Calculated properties

crystal & system & theory & remark & local band energy relative to E$_F$ in cation plane 7, with the defect minus without [eV] & local band energy relative to E$_F$ in cation plane 8, with the defect minus without [eV] \\
\hline
(001)-oriented polar orthorhombic Hf$_{0.5}$Zr$_{0.5}$O$_2$ (space group Pca2_1) between short-circuited oxygen-terminated RuO$_2$(100) electrodes & 8 cation planes thick, ordered alloy, rutile RuO2 strained to fit the film, abrupt single-domain model, polarization counted from cubic fluorite, polarized from bottom to top, with one O vacancy in the outermost layer at the top interface, one per 79 Å², neutral cell, planes counted from the interface that the polarization points away from & r²SCAN+rVV10 & not checked against measurements; the film became distorted at an interface & -0.24 & -0.28 \\
a shorted capacitor of polar (Pca21) Hf0.5Zr0.5O2 (001) between O-ended IrO2(100) electrodes & 8 cation planes thick, ordered alloy, rutile IrO2 strained to fit the film, abrupt single-domain model, polarization counted from cubic fluorite, polarized from bottom to top, with one O moved from the film's outermost layer into the electrode at the bottom interface, one per 79 Å², neutral cell, planes counted from the interface that the polarization points away from & r²SCAN+rVV10 & not checked against measurements; the defect is spread over several sites; the film became distorted at an interface & -0.12 & -0.07 \\